With GGA-PBEsol, we obtain for the point defect Se_{P} (next to 1 Si and 3 Zn) in rhombohedral ZnSiP2 (R3m) (substituted fraction x = 1/14) a ΔE_sub of -0.3 eV.
Calculations on a sheet of α-PtO2 (P-3m1) (4 layers) with r²SCAN+D3(BJ) yield a CBM depth below vacuum of 5.6 eV.
With HSE06@PBE, we obtain for a (10-10) film of MgCd2Zn3O6 (~10 Å thick ({11-20} of the parent hexagonal lattice), outermost Cd replaced by Hg) an E_vac − E_VBM of 7.3 eV.
Calculations on monoclinic Lu2AgLiS4 (Pm) with GGA-PBEsol yield an a of 6.487 Å, a lattice parameter b of 3.858 Å, a cell length c of 6.684 Å, a density ρ of 5.887 g/cm^3, an avg. NN distance rNN of 2.472 Å and an average distance between Li and its 4 nearest neighbours of 2.455 Å.
Calculations on orthorhombic MgZnSnO4 (Imma) with r²SCAN+D3(BJ)-ATM yield a conduction-band effective mass of 0.26 m_e.
With GGA-PBEsol, we obtain for cubic CaCd3 (Pm-3m) an average DOS within approximately ±0.2 eV of the Fermi level of 0.563 states/eV per atom.
With SevenNet-l3i5 (machine-learned potential), we obtain for MgCdZn2O4 (Pm) a B0 of 114 GPa.
With SCAN, we obtain for a (001)-oriented surface of orthorhombic WMo2Si6 (C222) (6.6 Å slab) (remark: doubtful: it includes the strain energy of another functional's geometry) a surface energy σ of 2.2 J/m^2.
Calculations on the point defect Mg_{Li} in lithium-intercalated graphite (LiC6) ((0001)-oriented, in-plane biaxial strain of -3%, 1 of 6 sites doped) with GGA-PBEsol (remark: doubtful: the k-mesh, or the interpolation on it, may be too coarse) yield a cell length c of 3.714 Å, a mean distance between the dopant and its 12 nearest neighbours of 2.328 Å and a per-atom volume change ΔV/V0 of -0.331 %.
With DFT-LDA, we obtain for a (110)-oriented surface of tetragonal ordered PbS0.5Se0.5 (P4mm) (9.2 Å slab) (remark: doubtful: it includes the strain energy of another functional's geometry) a surface energy σ of 0.3 J/m^2.
With PET-MAD-S 1.6 (machine-learned potential), we obtain for the point defect W_{Os} in double perovskite Ba2LiOsO6 (substituted fraction x = 1/4) a ΔE_sub of -5.1 eV.
Calculations on a sheet of monoclinic Nb4FeSe8 (C2/m) (1 ML) with PBE+D3(BJ) yield a workfunction of 5.4 eV.